When a surface Al atom (bonded to 6 Ru and 4 Al, and to Ga of the adsorbate; 0.1 Å below the adsorbate-free surface's top heavy atom) beside intact adsorbed GaEt3 on bare RuAl(110) (coverage 1.00 per nm²) is calculated with r2SCAN+rVV10 (remark: partly dissociated, with a bond stretched by over 18%; at best metastable, as a reacted form is lower), the smallest bonded Al–Ru distance is 2.48 Å, the longest Al-Ru bond distance is 2.63 Å, the Al-Al bond length (min) is 2.84 Å, the max. Al-Al bond distance is 3.00 Å and the substrate–adsorbate bond distance d(Al–Ga) is 2.64 Å.
We ran PBE0-D3(BJ)//ωB97X-D3(BJ) on the gas-phase dissociative ionization e⁻ + CF3CF=CHF → CHF=CF + CF3⁺ + 2 e⁻ (parent molecule: (Z)-1,2,3,3,3-pentafluoropropene) and found that its thermodynamic energy threshold E_thr at 0 K is 13.59 eV.
When one chlorine atom introduced into the amorphous Ta₄N₅ structure (mean over cells) is calculated with r2SCAN (remark: not checked against measurements; an unconverged hop may be higher; leaves out a cell with no converged saddle; a learned potential made the glass), the zero-point correction to the activation energy of permeation (from Cl2 gas) is 0.03 eV.
We ran HSE06 + Boltzmann transport with a constant mean free path on rhombohedral Al₅Mo intermetallic in R-3c (r2SCAN structure) (remark: not checked against measurements) and found that its orbital MR (B ⊥ I, Bλ = 100 T nm, three-axis average) is 1.9 %, its orbital MR (B ⊥ I, Bλ = 1000 T nm, three-axis average) is 32 %, its orbital Δρ∥/ρ0 averaged over three axes at Bℓ = 100 T·nm is 0.87 % and its orbital Δρ∥/ρ0 averaged over three axes at Bℓ = 1000 T·nm is 17 %.
When HfBr₄ over Mo(110) half covered by a (2×1) O adlayer in threefold hollows (coverage 0.89 per nm², intact) is calculated with vdW-DF2 (remark: partly dissociated, with a bond stretched by over 18%), the min. d(Hf–O), adsorbate Hf to surface O is 2.09 Å.
We ran optB88-vdW//rev-vdW-DF2 on BC on Ni/Si-terminated NiSi(111) (remark: the same calculation in rev-vdW-DF2 missed its lab check) and found that its ΔE_form with BH₃, CH₄ and H₂ gases as the energy reference is 1.01 eV.
When polar orthorhombic HfO₂ (space group 29) with cation-site Al at 6.25% and compensating O vacancies on 1.56% of the O sublattice ((001) film at -3% biaxial strain, one quasi-random Hf30Al2O63 cell, lowest unconstrained path found for polarization reversal in 32 formula units) is calculated with LDA (remark: not checked against measurements; the path passes a structure below both polar states), the barrier height for polarization switching is 40.0 meV per formula unit.
We ran LAK on r2SCAN geometries on heavily doped GaAs (F-43m) with 3.12% substitution of Ga by Zn ([Zn] = 6.9×10²⁰ cm⁻³) (periodic array of neutral dopants, at the undoped r2SCAN lattice, no spin-orbit coupling) (remark: not checked against measurements) and found that its energy difference between the valence band edge and the Fermi level (Ev − EF) is 0.214 eV and its E_CBM − EF is 1.599 eV.
We ran PBEsol ΔSCF on r2SCAN+rVV10 geometries on an O atom (in C6H15HfO3; bonded to C and Hf; one of 3 alike) of the adsorbed product of the step O-H* + Hf(OEt)4 → O-Hf(OEt)3* + EtOH on (101) surface of α-cristobalite SiO₂ with a single-silanol density of 4.9 nm⁻² (coverage 0.61 per nm²) (remark: not checked against measurements; the product may have lower forms) and found that its core-level O 1s binding-energy shift (relative to O bonded to C and Hf in gaseous Hf(OEt)4) is 0.06 eV.
When dissociative ionization of gaseous CH₂(SiCl₃)₂ by electron impact to give SiCl₃CH₂ + SiCl₃⁺ + 2 e⁻ (parent molecule: bis(trichlorosilyl)methane) is calculated with B2GP-PLYP-D3(BJ)//ωB97X-D3(BJ) (remark: not checked against measurements), the thermodynamic energy threshold E_thr at 0 K is 11.76 eV.
When trigonal HfCu₂P₂ (hafnium copper phosphide) in P-3m1 (r2SCAN structure) is calculated with r2SCAN, the average carrier speed at the Fermi level is 6.39 ×10⁵ m/s.
We ran r2SCAN on an amorphous InGaZnO₄ layer capped with amorphous Al₂O₃ (interface 2) (remark: one small model of the interface; the same calculation in HSE06 missed its lab check) and found that its valence band offset, VBM of amorphous InGaZnO₄ minus VBM of amorphous Al₂O₃ is -0.10 eV and its conduction band offset (CBO) of amorphous Al₂O₃ relative to amorphous InGaZnO₄, positive if the Al₂O₃ CBM is higher is 2.96 eV.
When a Si vacancy neighboring P replacing Ge in zinc-blende Si₀.₅Ge₀.₅ (an ordered alloy, charge -1, spin 1, about C3v symmetry, nucleus: Si with 4 Ge at 2.40 to 2.41 Å, 2.41 Å from the atom with the most spin, mean of 3 alike) is calculated with HSE06 (remark: the ground state is unsure), the Voronoi spin population of the atom is 0.028 electrons, the s contribution to the site's PAW-sphere spin magnetisation is 0.001 electrons, the net p-electron spin within the atom's projector augmented-wave sphere is 0.005 electrons and the integrated d spin density inside the atomic PAW sphere is 0.002 electrons.
We ran PBEsol (partly with r2SCAN force constants) + T-matrix and Boltzmann transport on Au replacing Sn in rutile tin dioxide in P4₂/mnm (charge +1, no free-carrier scattering, 1e20 defects/cm³, averaged over directions) (remark: the same calculation in r2SCAN missed its lab check on dopants that give free carriers; the defect's scattering is probably a little low) and found that its lattice thermal conductivity at room temperature with defect scattering from force-constant changes only is 33.2 W m⁻¹ K⁻¹.
When a neutral Sn atom interacting with a neutral Ba atom in vacuum (lowest electronic state found, relative to the separate atoms) is calculated with scalar-relativistic PBE0 (remark: not checked against measurements), the V(r = 0.8 Å) is 770.4 eV, the V(r = 0.9 Å) is 490.2 eV, the V(r = 1 Å) is 314.5 eV, the V(r = 1.1 Å) is 207.1 eV, the V(r = 1.2 Å) is 140.4 eV and the V(r = 1.3 Å) is 97.21 eV.
We ran LC-ωPBE on a germanium dangling bond with two Si back-bonds and one Ge back-bond near the SiO₂/Si₀.₂₅Ge₀.₇₅(001) interface, Si₀.₂₅Ge₀.₇₅ relaxed (1.4 Å into the Si0.25Ge0.75 from interface 1, total charge 0, reaction: Ge• + H2O → Ge-OH + H) (remark: one path at one site in one model; the released atom ends up bonded, not free; not checked against measurements) and found that its Ea,fwd is 1.66 eV, its backward barrier is 1.14 eV and its reaction energy (negative = exothermic) is 0.52 eV.